Calculated properties

DFT-r2SCAN run on Cs2PaW3O12 (space group R-3m) finished: real part of the dielectric function at 633 nm = 4.3, ε″(633 nm) = 0.12
r2SCAN+rVV10 run on NaLi2BiBr6 (space group R3) finished: formation energy = -1.37 eV per atom
r2SCAN+rVV10 run on C8H12BiCu2I5N4 (space group P-1) finished: energy above the convex hull = 209 meV per atom, E_coh = 4.08 eV per atom, mass density = 3.55 g/cm3, formation energy with SOC = -0.104 eV per atom
DFT-r2SCAN run on Ni5GeAs2 (space group Immm) finished: maximum ρλ over the transport axes = 16.2 ×10⁻¹⁶ Ω m²